reaction HCOOH* → COOH* + H* on Ru(0001) precovered with 1.3 COD per nm², 1.59 nm² cell, cod: 1,5-cyclooctadiene / RPBE//rev-vdW-DF2 (remark: not checked against measurements) / reaction energy (each species adsorbed separately) -0.77 eV
a-In–Ga–Zn–O with cation ratio In:Ga:Zn = 1:2:1, O atom (neighbours Ga at 1.84 Å (which has 4 O), Zn at 2.00 Å (4 O), In at 2.07 Å (6 O)), non-defective cell, melt-quench realization 6 / r2SCAN ΔSCF (remark: not checked against measurements; a learned potential made the glass) / core-level O 1s binding-energy shift (relative to its element's mean in the defect-free film) -0.22 eV
rutile SnO<sub>2</sub> (P4<sub>2</sub>/mnm, no. 136), In atom occupying a Sn lattice site paired with a Sb atom occupying a Sn lattice site, charge +1, spin 1/2, about Cs symmetry, nucleus: Sn with 6 O at 1.99 to 2.15 Å, 2.15 Å from the atom with the most spin / hybrid DFT (HSE06) / net spin on the atom (in its Voronoi cell) -0.006 electrons / net s spin on the atom (in its PAW sphere) -0.003 electrons / net p spin on the atom (in its PAW sphere) -0.006 electrons / net d spin on the atom (in its PAW sphere) -0.003 electrons / net f spin on the atom (in its PAW sphere) 0.001 electrons
an O vacancy near the interface of GeO2 on Ge(001), 0.4 Å into the amorphous GeO2 from interface 1, at a site bonded to 2 Ge / hybrid DFT (HSE06) (remark: one site in one model; this method missed its lab check) / effective correlation energy U (charge 0) 1.43 eV / effective correlation energy U (charge -1) -0.45 eV